crystal	space group	theory	remark	total magnetic moment per atom [μ_B/atom]
K3Pd2AuH7	P4/mmm	r2SCAN+rVV10	-	0.0
Tl2Ba3I8	C2	r2SCAN+rVV10	-	0.0
rutile-type ZrO2	P42/mnm	r²SCAN	-	0.0
NbCo2CsSe6	C2	r²SCAN	-	0.0
Hg2SbF6	Cmmm	r2SCAN+rVV10	-	0.0
SbHCO	Pmn21	r²SCAN	-	0.0
Be2ZnI4Br2	Ibam	r2SCAN+rVV10	-	0.0
BeScSi	P4/nmm	r²SCAN	-	0.0
IrRhRu4Li2	P3m1	r²SCAN	-	0.0
La3BiO4F4	P-43m	r²SCAN	-	0.0
Pt2CoCaSi2	Cmmm	r²SCAN	-	0.0
Mg2Na2KH7	I4/mmm	rev-vdW-DF2	-	0.0
BeSnBO3F	P3	r2SCAN+rVV10	-	0.0
IrNiBa2Br	P-6m2	r2SCAN+rVV10	-	0.0
Ho2Ge2O7 pyrogermanate	-	r²SCAN	4f moments left out	0.0
ZnNdSbO	P4/nmm	r²SCAN	4f moments left out	0.0
Ti4MgC2S	R-3m	r²SCAN	-	0.0
Be2CdBr6	Pmm2	rev-vdW-DF2	-	0.0
NbInNa2S4	I-42m	r2SCAN+rVV10	-	0.0
SnCaCs2O4	Pca21	r²SCAN	-	0.0
Zr3PbH	Pm-3m	r²SCAN	-	0.2
TaTi2B4	Pmm2	r²SCAN	-	0.0
Al2Ru2Ta	I4/mmm	GGA-PBEsol	-	0.0
BaPbC2O6	Pmm2	r²SCAN	-	0.0